trigonal BaMg<sub>2</sub>SbBi (space group P3m1) / GLLB-SC / directional harmonic mean hole mass ⟨1/m<sub>h</sub>*⟩⁻¹: 0.232 m₀